compound & case & method & remark & transition-state energy relative to that on the clean surface, both referenced to the gas phase [eV] \\
\hline
HCOOH* → CHOH* + O* on acac-precovered Ru(10-15) (1.8 acac/nm²) & 1.69 nm² cell, acac: acetylacetonate & rev-vdW-DF2 & this method missed its lab check on clean surfaces' barriers; the barrier may be far too high, as the path may not begin at the reactant's lowest pose; the barrier may be too low, as DFT didn't follow the whole path; the clean surface was searched harder than the layer; the clean surface's value is doubtful; the clean surface's cell may differ in width & -0.19 \\
the reaction MoCp2Cl2* → MoCpCl2* + (Cp)* on Mo(110) precovered with 3.4 C2H5 per nm² & 1.75 nm² cell & optB88-vdW//rev-vdW-DF2 & the same calculation in rev-vdW-DF2 missed its lab check on clean surfaces' barriers; the clean surface's value is doubtful; the clean surface was searched harder than the layer; only an estimate, as no saddle converged & 1.42 \\
reaction Rh(MeCp)(chd)* → Rh(cyclo[CH2CHCHCHCHCH])(MeCp)* + H* on Rh(211) precovered with 1.7 (MeCp) per nm² & 1.78 nm² cell, chd: 1,3-cyclohexadiene & rev-vdW-DF2 & this method missed its lab check on clean surfaces' barriers; the layer has a lower arrangement that the search missed; the barrier may be too high, as the path starts above the reactants' lowest state; the saddle has no imaginary mode on a rigid slab; DFT didn't follow the whole path; the clean surface's value is doubtful & 1.50 \\